SnGaIrCa (C2/m, monoclinic) by r2SCAN meta-GGA -> plasma energy ħω_p 4.43 eV, r.m.s. Fermi speed 6.20 ×10⁵ m/s, ρλ 16.2 ×10⁻¹⁶ Ω m², smallest principal plasma frequency 3.22 eV, maximum plasma energy ħω_p 5.26 eV, resistivity–mean free path product along the best axis 11.7 ×10⁻¹⁶ Ω m²
La3Pd4Ag2 (C2/m) by r2SCAN meta-GGA -> plasma energy ħω_p 2.99 eV, r.m.s. Fermi speed 4.27 ×10⁵ m/s, ρλ 25.4 ×10⁻¹⁶ Ω m², smallest principal plasma frequency 2.58 eV, maximum plasma energy ħω_p 3.30 eV, resistivity–mean free path product along the best axis 20.7 ×10⁻¹⁶ Ω m²
AuCuPd2Mg4 (R-3m, rhombohedral) by r2SCAN meta-GGA -> plasma energy ħω_p 7.77 eV, r.m.s. Fermi speed 10.9 ×10⁵ m/s, ρλ 9.06 ×10⁻¹⁶ Ω m², smallest principal plasma frequency 7.70 eV, maximum plasma energy ħω_p 7.81 eV, resistivity–mean free path product along the best axis 9.02 ×10⁻¹⁶ Ω m²
InZn2Sc8 (C2/m, monoclinic) by r2SCAN meta-GGA -> plasma energy ħω_p 1.81 eV, r.m.s. Fermi speed 1.88 ×10⁵ m/s, ρλ 30.7 ×10⁻¹⁶ Ω m², smallest principal plasma frequency 1.39 eV, maximum plasma energy ħω_p 2.00 eV, resistivity–mean free path product along the best axis 24.4 ×10⁻¹⁶ Ω m²
Sn2Ir2Sr (I4/mmm, tetragonal) by r2SCAN meta-GGA -> plasma energy ħω_p 3.89 eV, r.m.s. Fermi speed 6.86 ×10⁵ m/s, ρλ 23.2 ×10⁻¹⁶ Ω m², smallest principal plasma frequency 3.32 eV, maximum plasma energy ħω_p 4.82 eV, resistivity–mean free path product along the best axis 17.1 ×10⁻¹⁶ Ω m²
Au2Ag4Ba3 (C2/m, monoclinic) by r2SCAN meta-GGA -> plasma energy ħω_p 3.72 eV, r.m.s. Fermi speed 7.00 ×10⁵ m/s, ρλ 25.7 ×10⁻¹⁶ Ω m², smallest principal plasma frequency 2.96 eV, maximum plasma energy ħω_p 4.08 eV, resistivity–mean free path product along the best axis 21.8 ×10⁻¹⁶ Ω m²
Nb2IrTe6 (C2/m) by r2SCAN+rVV10 -> plasma energy ħω_p 2.73 eV, r.m.s. Fermi speed 4.03 ×10⁵ m/s, ρλ 27.8 ×10⁻¹⁶ Ω m², smallest principal plasma frequency 1.55 eV, maximum plasma energy ħω_p 3.94 eV, resistivity–mean free path product along the best axis 13.8 ×10⁻¹⁶ Ω m²
PaMnO5 (C2/c, monoclinic) by r2SCAN meta-GGA -> plasma energy ħω_p 1.37 eV, r.m.s. Fermi speed 1.31 ×10⁵ m/s, ρλ 38.1 ×10⁻¹⁶ Ω m², smallest principal plasma frequency 0.86 eV, maximum plasma energy ħω_p 1.71 eV, resistivity–mean free path product along the best axis 28.3 ×10⁻¹⁶ Ω m²